First-principles data

ScAlN2 (R-3m, rhombohedral) | PET-MAD-S 1.6+D3(BJ) (machine-learned potential) | softest optical mode frequency at q = 0 (negative if unstable): 248.6 cm-1
Ti6CN5 (P2/m, monoclinic), +3% uniaxial strain along [010] | GGA-PBEsol | V/N: 9.6 A^3/atom
In6P5As (Cm, monoclinic), +1% uniaxial strain along [001] | GGA-PBEsol | orientationally averaged effective hole mass (harmonic average): 0.081 m_e | strain energy per atom: 0.588 meV per atom | stress along the uniaxial loading direction (positive for tension): 0.863 GPa
Eu3Pd4Ge4 (I-43m, cubic) | PBE+U | ΔEf: -0.67 eV per atom
CO2 (Fd-3m, cubic) | HSE | calculated lowest direct band-gap energy E_dir: 6.618 eV
TiSiO4 (F222, orthorhombic) | SevenNet-0+D3(BJ) (machine-learned potential) | Voigt–Reuss–Hill shear modulus: 14.05 GPa | Young's modulus (Voigt–Reuss–Hill average): 39.62 GPa | ν_VRH: 0.410 | aggregate compressional wave velocity VP: 6.287 km s⁻¹ | polycrystalline transverse sound velocity: 2.458 km s⁻¹ | Debye temperature from elastic wave velocities: 324.9 K
Ag6ZnSi (Pmm2, orthorhombic), +2.25% biaxial strain in the (001) plane | PET-OMat-S (machine-learned potential) | strain energy per atom: 5.055 meV per atom | average in-plane stress (tensile positive): 2.054 GPa
4H-SiC, +3% biaxial strain in the (0001) plane | GGA-PBE | relative change in the (0001) interplanar spacing: -0.525 %
W2MoReS8 (P-6m2, hexagonal), -2% biaxial strain in the (0001) plane | PBE+D3(BJ) | density of electronic states g(E) within roughly 0.4 eV on either side of the Fermi level: 0.226 states/eV per atom | strain energy per atom: 9.486 meV per atom | average in-plane stress (tensile positive): -4.703 GPa
alpha-GeTe, +0.75% biaxial strain in the (0001) plane | revPBE | strain energy per atom: 1.014 meV per atom | average in-plane stress (tensile positive): 0.617 GPa
Hf3VO8 (P-4m2) | PET-OMat-S (machine-learned potential) (remark: without LO-TO splitting) | maximum zone-center phonon frequency (no LO-TO splitting): 680 cm-1
Ba2PCl (R-3m), -1.6% uniaxial strain along [11-20] | GGA-PBEsol (remark: doubtful) | orientationally averaged electronic relative permittivity εr,∞: 5.941 | directionally averaged long-wavelength refractive index: 2.437
SiCl3 (C2/m, monoclinic), +4.5% shear strain between [010] and [100] | rev-vdW-DF2 (remark: without LO-TO splitting) | maximum zone-center phonon frequency (no LO-TO splitting): 597 cm-1
V6AlSb (Pm-3, cubic) | GGA-PBE | V/N: 14.5 A^3/atom
RbBSe3 (P21/c), -0.8% biaxial strain in the (100) plane | GGA-PBE | effective mass of electrons: 0.83 m_e
Hg4Zn4S5Se3 (Cm, monoclinic), +1% uniaxial strain along [100] | WC | V/N: 23.2 A^3/atom
ZnGeN2 (R3m, rhombohedral), on the lattice of ZnSiN2 | GGA-PBEsol | mean nearest-neighbour distance: 1.832 angstrom | mean first-shell distance at the Ge site: 1.760 angstrom
In2GaAlO6 (P-6m2), +2% biaxial strain in the (0001) plane | r²SCAN | V/N: 11.4 A^3/atom
Sc5N4P (C2/m, monoclinic), -1.5% uniaxial strain along [010], other dimensions held | GGA-PBE | density of electronic states g(E) within roughly 0.2 eV on either side of the Fermi level: 0.086 states/eV per atom | strain energy per atom: 3.225 meV per atom | stress along the uniaxial loading direction (positive for tension): -5.120 GPa
Ni4SiGe3 (Pm, monoclinic), -2% biaxial strain in the (001) plane | r²SCAN | longest Ni–neighbour distance in the first coordination sphere: 2.880 angstrom | relative change in the (001) interplanar spacing: 2.167 %
GeSi3O8 (Cmmm) | HSE | calculated lowest direct band-gap energy E_dir: 5.995 eV
CoMoS2Se2, atomically thin sheet | GGA-PBEsol | net magnetic moment μ: 0.16 μB per atom
Mg4ZrSiO8 (C2/m, monoclinic) | GGA-PBE | V/N: 11.0 A^3/atom
Ni2AuCuSn4 (P2/m) | GGA-PBEsol | a-axis length: 5.164 angstrom | lattice constant b: 4.055 angstrom | cell parameter along the c axis: 7.029 angstrom | density: 9.621 g/cm^3 | mean nearest-neighbour distance: 2.571 angstrom | angle β between the conventional lattice vectors a and c: 90.14 °